Relaxed structures from a DFT study of these cases:
- tricarbonyl(trimethylenemethane)ruthenium adsorbed on a full inhibitor layer of octylphosphonic acid (bound by OctPO3H2 → PC8H18O3* + ½ H2; 5.7 per nm²) on bare Ru(0001)
- the reaction [C8H19O3P]* + Ru(tmm)(CO)3 → [C8H19O3P]Ru(tmm)(CO)2* + CO (Ru(tmm)(CO)3 = tricarbonyl(trimethylenemethane)ruthenium) at a full inhibitor layer of octylphosphonic acid (bound by OctPO3H2 → PC8H18O3* + ½ H2; 5.7 per nm²) on bare Ru(0001)
- the reaction Ru(tmm)(CO)3 → Ru(tmm)(CO)2* + CO* (Ru(tmm)(CO)3 = tricarbonyl(trimethylenemethane)ruthenium) at a full inhibitor layer of octylphosphonic acid (bound by OctPO3H2 → PC8H18O3* + ½ H2; 5.7 per nm²) on bare Ru(0001)
- the reaction Ru(tmm)(CO)3 → C7H5O3Ru* + H* (by C-H scission; Ru(tmm)(CO)3 = tricarbonyl(trimethylenemethane)ruthenium) at a full inhibitor layer of octylphosphonic acid (bound by OctPO3H2 → PC8H18O3* + ½ H2; 5.7 per nm²) on bare Ru(0001)
- tricarbonyl(trimethylenemethane)ruthenium adsorbed on a full inhibitor layer of octylphosphonic acid (bound by OctPO3H2 → PC8H18O3* + ½ H2; 5.7 per nm²), less one molecule per cell, on bare Ru(0001)
- the reaction Ru(tmm)(CO)3 → C7H5O3Ru* + H* (by C-H scission; Ru(tmm)(CO)3 = tricarbonyl(trimethylenemethane)ruthenium) at a full inhibitor layer of octylphosphonic acid (bound by OctPO3H2 → PC8H18O3* + ½ H2; 5.7 per nm²), less one molecule per cell, on bare Ru(0001)
- the reaction Ru(tmm)(CO)3 → Ru(tmm)(CO)2* + CO* (Ru(tmm)(CO)3 = tricarbonyl(trimethylenemethane)ruthenium) at a full inhibitor layer of octylphosphonic acid (bound by OctPO3H2 → PC8H18O3* + ½ H2; 5.7 per nm²), less one molecule per cell, on bare Ru(0001)
- the reaction [C8H18O3P]* + Ru(tmm)(CO)3 → [C8H18O3P]Ru(tmm)(CO)2* + CO (Ru(tmm)(CO)3 = tricarbonyl(trimethylenemethane)ruthenium) at a full inhibitor layer of octylphosphonic acid (bound by OctPO3H2 → PC8H18O3* + ½ H2; 5.7 per nm²), less one molecule per cell, on bare Ru(0001)

They can include metastable forms and reference structures, such as a clean host or a free molecule. Learned potentials proposed many of the starting structures, and made any amorphous part.

A slab (C71H150O27P8Ru101), relaxed in r2SCAN+rVV10 with the first 50 atoms held:
357
Lattice="13.485 0 0 -6.7425 11.6784 0 0 0 37.5" pbc="T T F"
Ru 0 1.557 6
Ru 2.697 1.557 6
Ru 5.394 1.557 6
Ru 8.091 1.557 6
Ru 10.788 1.557 6
Ru -1.349 3.893 6
Ru 1.348 3.893 6
Ru 4.045 3.893 6
Ru 6.742 3.893 6
Ru 9.439 3.893 6
Ru -2.697 6.229 6
Ru 0 6.229 6
Ru 2.697 6.229 6
Ru 5.394 6.229 6
Ru 8.091 6.229 6
Ru -4.046 8.564 6
Ru -1.349 8.564 6
Ru 1.348 8.564 6
Ru 4.045 8.564 6
Ru 6.742 8.564 6
Ru -5.394 10.9 6
Ru -2.697 10.9 6
Ru 0 10.9 6
Ru 2.697 10.9 6
Ru 5.394 10.9 6
Ru 1.348 0.779 8.126
Ru 4.045 0.779 8.126
Ru 6.742 0.779 8.126
Ru 9.439 0.779 8.126
Ru 12.136 0.779 8.126
Ru 0 3.114 8.126
Ru 2.697 3.114 8.126
Ru 5.394 3.114 8.126
Ru 8.091 3.114 8.126
Ru 10.788 3.114 8.126
Ru -1.349 5.45 8.126
Ru 1.348 5.45 8.126
Ru 4.045 5.45 8.126
Ru 6.742 5.45 8.126
Ru 9.439 5.45 8.126
Ru -2.697 7.786 8.126
Ru 0 7.786 8.126
Ru 2.697 7.786 8.126
Ru 5.394 7.786 8.126
Ru 8.091 7.786 8.126
Ru -4.046 10.121 8.126
Ru -1.349 10.121 8.126
Ru 1.348 10.121 8.126
Ru 4.045 10.121 8.126
Ru 6.742 10.121 8.126
Ru 8.099 1.556 10.244
Ru 1.353 3.893 10.246
Ru -4.045 8.559 10.248
Ru -1.358 8.564 10.247
Ru -0.001 1.551 10.255
Ru 2.7 1.556 10.254
Ru 5.39 1.563 10.266
Ru 10.787 1.561 10.26
Ru -1.355 3.898 10.251
Ru 4.05 3.896 10.26
Ru 6.74 3.898 10.26
Ru 9.441 3.902 10.261
Ru -2.699 6.233 10.261
Ru -0.004 6.233 10.254
Ru 2.695 6.227 10.266
Ru 5.398 6.234 10.263
Ru 8.098 6.232 10.275
Ru 1.347 8.567 10.26
Ru 4.049 8.554 10.253
Ru 6.742 8.558 10.25
Ru -5.398 10.892 10.257
Ru -2.699 10.905 10.266
Ru 0.003 10.888 10.255
Ru 2.697 10.897 10.258
Ru 5.398 10.893 10.262
Ru 1.355 0.775 12.276
Ru 4.048 0.795 12.315
Ru 6.759 0.778 12.265
Ru 9.445 0.781 12.291
Ru 12.135 0.776 12.289
Ru 0.005 3.122 12.276
Ru 2.692 3.114 12.282
Ru 5.392 3.13 12.311
Ru 8.095 3.102 12.265
Ru 10.806 3.139 12.305
Ru 1.311 5.441 12.273
Ru -1.36 5.475 12.269
Ru 4.052 5.476 12.301
Ru 6.751 5.489 12.316
Ru 9.455 5.48 12.347
Ru -2.712 7.771 12.277
Ru -0.031 7.791 12.302
Ru 2.705 7.771 12.308
Ru 5.418 7.778 12.274
Ru 8.092 7.782 12.284
Ru -4.04 10.099 12.302
Ru -1.353 10.117 12.285
Ru 1.363 10.108 12.305
Ru 4.061 10.085 12.286
Ru 6.736 10.087 12.313
O 8.062 3.051 14.348
O -1.279 10.272 14.346
O 1.356 0.715 14.391
O 9.463 0.69 14.396
O 12.112 0.841 14.425
O 2.712 3.17 14.371
O 11.01 3.193 14.442
O 1.059 5.432 14.356
O 1.541 10.084 14.43
O 4.17 0.799 14.487
O 6.718 0.757 14.488
O -0.001 2.96 14.549
O 5.268 3.342 14.535
O 3.971 5.431 14.476
O 0.044 7.772 14.473
O 4.025 10.15 14.542
O -4.193 10.213 14.497
O 6.76 10.161 14.475
O 9.352 5.304 14.581
H 6.847 1.712 14.701
H 0.769 2.345 14.671
H 6.12 4.525 14.657
O 6.872 5.246 14.671
H 3.218 6.672 14.685
O 2.551 7.46 14.652
H 4.877 10.62 14.71
P 12.082 2.264 14.944
P 3.888 3.949 14.917
P -5.52 10.978 14.919
P 2.662 10.958 14.929
P -1.386 11.662 14.926
P 8.198 4.417 14.998
P 1.115 6.812 14.966
H -4.051 9.25 14.964
H -0.908 8.321 15.495
H -3.057 5.754 15.554
O -3.914 8.089 15.585
O -2.442 6.171 16.26
O -1.451 8.463 16.352
P -2.781 7.686 16.478
C 12.043 2.159 16.74
C 3.747 3.906 16.715
C 8.2 3.956 16.741
C 1.018 6.554 16.743
H -0.571 10.531 16.739
C -5.503 11.05 16.714
C 2.625 11.062 16.735
C -1.227 11.404 16.701
H 2.912 0.752 16.765
H 8.927 3.135 16.771
H 9.097 0.423 16.95
H 7.217 3.494 16.902
H 1.642 5.671 16.913
H -0.012 6.244 16.946
H 4.774 11.142 16.942
H 12.645 1.282 16.995
H 11.008 1.903 16.994
H 4.098 2.911 17.006
H 2.679 3.921 16.957
H 5.511 5.115 17.083
H -5.056 10.109 17.055
H 1.802 10.436 17.087
H -2.199 11.042 17.051
H 6.944 11.021 17.059
H 1.384 1.485 17.153
H 0.042 3.64 17.236
C 1.979 0.577 17.307
H 7.032 1.149 17.271
H 4.008 5.961 17.33
H -1.603 4.219 17.398
H 2.443 8.041 17.366
H 4.071 9.619 17.42
C 4.5 4.993 17.484
C 3.919 10.701 17.464
C 6.069 0.784 17.642
C -0.962 3.349 17.567
H 9.501 5.382 17.644
H 0.764 8.516 17.597
H 5.41 1.655 17.705
C 1.459 7.673 17.675
C 8.515 4.961 17.833
H 7.801 5.793 17.81
H -3.561 9.088 18.143
C -3.215 8.048 18.184
H -4.087 7.454 18.467
C 2.215 0.34 18.789
H 5.815 9.114 18.784
H 10.419 0.595 18.895
H -1.23 8.509 18.86
H 0.143 10.954 18.932
H -3.883 11.135 18.904
C 3.902 11.199 18.905
C 6.247 0.165 19.027
C -0.929 2.966 19.044
C 4.567 4.661 18.97
H 9.133 3.383 19.146
H 5.127 3.724 19.092
C 1.531 7.187 19.12
H 1.262 0.058 19.248
H 3.787 1.761 19.234
H -0.334 2.05 19.152
C 8.532 4.301 19.207
H 2.198 6.316 19.167
C -2.097 7.943 19.213
H 5.994 11.575 19.166
H 3.555 4.444 19.34
H -1.768 6.901 19.306
H 11.542 2.699 19.374
H 0.546 6.83 19.44
H 3.074 10.73 19.448
H -1.47 11.472 19.374
H 2.167 2.363 19.543
H 7.522 3.981 19.489
H 6.193 5.987 19.483
C 2.803 1.471 19.616
H 0.646 4.303 19.64
H 2.989 8.63 19.7
C 5.211 10.993 19.664
H 7.843 1.399 19.777
H 4.603 6.65 19.803
C 5.677 9.544 19.783
H -0.963 4.928 19.945
C 5.195 5.728 19.857
C -0.356 4.014 19.983
H 10.127 5.506 19.972
C 6.836 1.087 20.081
H 6.238 2.006 20.143
C 2.036 8.249 20.08
H 1.348 9.106 20.074
H 7.803 9.839 20.057
C 9.121 5.198 20.283
H 4.891 8.951 20.262
H 8.531 6.122 20.355
H -2.867 9.513 20.454
H 7.209 8.296 20.619
C -2.531 8.474 20.572
C 6.966 9.364 20.581
H 5.101 11.431 20.662
H -3.404 7.916 20.928
H 3.525 0.108 21.101
C 2.917 1.023 21.067
H 5.868 4.321 21.334
C 5.291 5.256 21.304
H -0.564 9 21.257
H 1.92 0.724 21.421
H 0.29 2.568 21.436
C -0.275 3.511 21.42
H 0.75 11.193 21.39
C 6.895 0.434 21.455
H 2.916 6.901 21.503
C 2.228 7.757 21.507
H 9.768 3.605 21.571
C -1.424 8.418 21.612
H 5.885 0.116 21.746
H 4.508 2.323 21.718
C 9.207 4.545 21.653
H 4.286 4.991 21.659
H -1.07 7.383 21.703
H -1.282 3.26 21.778
H 1.278 7.376 21.899
C 3.503 2.029 22.042
H 2.9 2.947 22.041
H 8.202 4.268 21.994
H 1.37 4.768 22.005
H 6.933 6.49 21.953
C 6.903 9.904 22.006
H 6.735 10.986 21.99
H 3.714 9.219 22.061
H 5.354 7.196 22.239
H 8.504 1.603 22.282
C 5.912 6.25 22.272
H -4.446 10.056 22.293
C 0.375 4.495 22.381
H -0.201 5.43 22.4
H -2.605 5.7 22.353
C 2.767 8.825 22.45
C 7.472 1.333 22.539
H 6.036 9.472 22.521
H 2.078 9.68 22.465
H 6.911 2.278 22.562
C 9.867 5.441 22.69
H 9.319 6.392 22.744
H 8.355 8.529 22.838
C -5.311 9.605 22.782
H -2.191 9.966 22.891
C -1.846 8.928 22.982
H -2.708 8.353 23.337
H 4.15 0.53 23.434
C 3.564 1.457 23.452
O 11.79 0.878 23.576
H 2.55 1.161 23.747
H 6.507 4.787 23.727
C 5.945 5.729 23.704
H 0.124 9.447 23.658
H 1.057 3.012 23.78
C 0.503 3.959 23.802
H 3.622 7.436 23.846
H -5.345 9.988 23.805
C 7.443 0.7 23.923
C 2.976 8.322 23.871
H 1.26 11.437 23.894
H 10.498 3.889 24.036
H 4.925 5.475 24.017
C -0.733 8.862 24.014
C 9.939 4.832 24.083
H -0.377 7.826 24.096
H 6.411 0.428 24.172
H 5.151 2.729 24.191
H -0.495 3.715 24.186
H 2.168 5.235 24.347
H 2.019 7.983 24.28
H 8.928 4.567 24.412
H 7.595 6.936 24.43
H 4.568 9.685 24.42
C 4.146 2.413 24.481
H 3.533 3.312 24.573
C 12.061 0.813 24.686
C 1.191 4.94 24.74
C 6.556 6.715 24.689
H 6.007 7.661 24.682
H 9.064 1.833 24.813
H -1.878 6.016 24.804
C 3.587 9.373 24.784
H 2.96 10.268 24.83
H 0.6 5.853 24.853
C 8.014 1.6 25.008
H 7.473 2.549 25.054
C -2.905 5.771 25.094
H -3.461 6.711 25.154
H -1.547 10.38 25.296
H 1.581 0.181 25.356
C -1.148 9.363 25.39
H 4.217 1.95 25.468
H 6.861 9.902 25.626
H 1.339 4.518 25.736
H 6.544 6.328 25.71
H -1.974 8.747 25.763
H 3.71 9.005 25.806
H 7.949 1.133 25.992
H -2.872 5.337 26.093
H 0.819 9.994 26.051
C 1.262 0.53 26.33
C 0.002 9.352 26.389
Ru 12.519 0.704 26.544
H 0.405 8.342 26.507
C 6.574 10.286 26.597
H 1.812 1.369 26.739
C -1.033 2.581 26.9
C 10.774 0.263 27.19
O -1.031 3.696 27.16
H 5.996 9.614 27.219
C -6.084 11.27 27.224
H -0.311 9.703 27.373
O 3.018 11.626 27.617
C 0.124 0.154 28.425
H 0.643 0.984 28.888
H 6.298 11.195 29.09
